SiGe [I-4m2] by PET-MAD-S 1.6 (machine-learned potential) -> volume 16.9 Å³ per atom
CsCdCrF6 [Imma] by DFT-r2SCAN -> largest spin moment on one atom 2.860 μB
filled skutterudite LaFe4P12, +2.25% equibiaxial strain in (001) by MACE-MPA-0 (machine-learned potential) -> energy relative to the unstrained cell 16.54 meV/atom, mean in-plane stress, positive in tension 7.984 GPa
Mg2GaAl3O8 [C2/m], -1.6% biaxial strain in the (100) plane by HSE06@PBE -> calculated band gap 5.69 eV